compound; space group; functional; remark; ΔEf [eV per atom]; observed
NaBaSrO6I; F-43m; PBEsol; -; -1.8; -
rhombohedral KAlC2O6; R-3; PBEsol+D3; doubtful: it includes the strain energy of another functional's geometry; -2.1; -
monoclinic ScBN2; C2/m; rev-vdW-DF2; doubtful: it includes the strain energy of another functional's geometry; -1.3; -
monoclinic Rb6Tl3AsP2; C2; r2SCAN; -; -0.3; -
tetragonal NbTe4; P4/mcc; PET-OMAD-S (machine-learned potential); -; -0.3; -
BaTa2Se6; C2/m; HSE06; -; -1.0; -
Mo4As5P; Cm; r2SCAN; -; -0.3; -
orthorhombic PtHg4Cu3; Pmmm; AM05; doubtful: it includes the strain energy of another functional's geometry; 0.1; -
monoclinic Sc4Te4Se; C2/m; LDA; doubtful: it includes the strain energy of another functional's geometry; -1.4; -
MnPtS4; P2/m; SCAN+rVV10; -; -0.7; -
Tl3AgH4; Imm2; HSE06; -; 0.3; -
rhombohedral ordered HfAs0.5P0.5; R-3m; MACE-MPA-0 (machine-learned potential); -; -1.1; -
orthorhombic HfTi3V2Si4Ge2; Pmm2; r2SCAN; -; -0.4; -
tetragonal LaYBi; I4/mmm; SOGGA; doubtful: it includes the strain energy of another functional's geometry; -0.7; -
orthorhombic Mo5WGe6Si6; Amm2; PET-OMAD-S (machine-learned potential); -; -0.4; -
MgSc2Mn; P4/mmm; MACE-MPA-0 (machine-learned potential); -; 0.0; -
monoclinic KO3Cl; -; MACE-MPA-0 (machine-learned potential); -; -0.9; formation enthalpy = -391 kJ/mol (298 K)
tetragonal IrIn2; I4/mcm; HSE06; doubtful: it includes the strain energy of another functional's geometry; -0.3; -
monoclinic W2ReS5Se; Cm; LDA; doubtful: it includes the strain energy of another functional's geometry; -0.8; -
tetragonal In3BiTe4; I4/mmm; HSE06; doubtful: it includes the strain energy of another functional's geometry; -0.3; -
tetragonal ordered Hf1.5Ti0.5Pd; P4mm; PBEsol; -; -0.5; -
orthorhombic Mg2NbAs3; Cmc2_1; r2SCAN; -; -0.5; -
monoclinic La3PdPtGe2; C2/c; HSE06; -; -1.0; -
monoclinic TiVSi4; C2/m; LDA; doubtful: it includes the strain energy of another functional's geometry; -0.5; -
monoclinic YAu6Al; C2/m; HSE06; doubtful: it includes the strain energy of another functional's geometry; -0.5; -
MnCo4Al5; P4/mmm; r2SCAN; doubtful; -0.5; -
orthorhombic Ti6TaCo5; Immm; PBEsol; -; -0.3; -
cubic RuCuAl2; Fm-3m; r2SCAN+SOC; doubtful: it includes the strain energy of another functional's geometry; -0.5; -
K4Au4Se7S; Imm2; SCAN; doubtful: it includes the strain energy of another functional's geometry; -0.7; -
trigonal Pt2NiAgAl6; P3m1; PET-OMat-S (machine-learned potential); -; -0.6; -
monoclinic GaAlSbP; Pm; PBEsol+D3(BJ); doubtful: it includes the strain energy of another functional's geometry; -0.2; -
tetragonal CuAgMnSiS4; I-4; SevenNet-0 (machine-learned potential); -; -0.5; -